DFT results

- RhNiY2 (Amm2): r2SCAN interband part of Im ε(ω) at a photon energy of 3 eV 13, interband part of Im ε(ω) at a photon energy of 5 eV 5.5
- Au3Ge2Bi2 (C2/m): r²SCAN+rVV10 hyperbolic bandwidth 0.00 eV, average interband contribution to Im(ε) in the 800–2500 nm range 56
- C13H15ClO (P-1): r²SCAN+rVV10 avg. Bader charge (C) 0.07 e, avg. Bader charge (H) 0.04 e, avg. Bader charge (O) -1.21 e, avg. Bader charge (Cl) -0.25 e
- K2SiSe3 (C2/m): r²SCAN+rVV10 NN Si–Se separation 2.22 Å, NN K–Se separation 3.22 Å
- Rb8As2Te (Immm): r²SCAN+rVV10 4p orbital population per Rb atom (occupied states) 6.0, rubidium 4p band centre (filled states only, valence band top at zero) -12.49 eV, 4s orbital population per As atom (occupied states) 1.8, arsenic 4s band centre (filled states only, valence band top at zero) -8.40 eV, 4p orbital population per As atom (occupied states) 4.8, arsenic 4p band centre (filled states only, valence band top at zero) -0.34 eV
- LaLiGe2 (Pnma): r2SCAN elastic tensor component C11 69.8 GPa, elastic tensor component C12 40.1 GPa, elastic tensor component C13 30.9 GPa, elastic tensor component C22 141 GPa, elastic tensor component C23 33.7 GPa, elastic tensor component C33 129 GPa
- NaCuSO4F (C2/c): r2SCAN elastic tensor component C44 20.4 GPa, elastic tensor component C55 20.2 GPa, elastic tensor component C66 19.7 GPa, elastic tensor component C15 3.7 GPa, elastic tensor component C25 -8.7 GPa, elastic tensor component C35 -17.6 GPa
- LiSO3F (C2/m): HSE06 calculated minimum vertical gap between the valence and conduction bands 8.18 eV, calculated band gap with SOC 8.18 eV
- MnNiCs2S4 (Fddd): r²SCAN+rVV10 calculated Eg 0.00 eV
- Co2Pt2GeSi (P4mm): r2SCAN principal EFG component Vzz at the Co site -3.10 ×10²¹ V/m², asymmetry parameter η of the Co EFG tensor 0.72, magnitude of the Co quadrupole coupling constant 31.5 MHz, highest Co NQR frequency 6.37 MHz, principal EFG component Vzz at the Ge site -3.35 ×10²¹ V/m², asymmetry parameter η of the Ge EFG tensor 0.00
- AlIr5Sc4 (P4/mmm): r2SCAN PDOS(EF) of scandium 3d orbitals per eV per atom of Sc 0.044, PDOS(EF) of iridium 5d orbitals per eV per atom of Ir 0.22, PDOS(EF) of aluminum 3p orbitals per eV per atom of Al 0.090
- TlPt5Si (P4/mmm): r2SCAN average volume per atom 16.2 Å³/atom
- C16H13N3S (P-1): r²SCAN+rVV10 shifted to the HSE06 gap direct absorption edge (α = 1 μm⁻¹) 3.18 eV, calculated absorption onset relative to the band gap 0.10 eV, direct absorption edge (α = 10 μm⁻¹) 3.26 eV, α_direct at λ = 589 nm 0.00 per μm, ideal PCE at 0.5 μm absorber thickness (direct transitions only) 2.9 %
- InAsS3 (Pnma): r²SCAN+rVV10 valence-band separation Ev1 − Ev2 0.00 eV
- AgLaTeSe (P21/c): r²SCAN+rVV10 shear elastic modulus 25.2 GPa, Young's modulus E 66.1 GPa, Poisson's coefficient ν 0.31, ρ 7.09 g/cm³, K 56.7 GPa, universal anisotropy index A^U 0.55
- Sc2RuGe (P4/mmm): r2SCAN bare Drude plasma energy 4.75 eV, smallest eigenvalue of the unscreened plasma frequency tensor 3.94 eV, lowest-energy plasmon 14.50 eV, plasmonic quality factor −ε1/ε2 at 633 nm 0.12, solar absorptivity of the opaque material 41 %, fraction of daylight transmitted by a 10-nm-thick film 24 %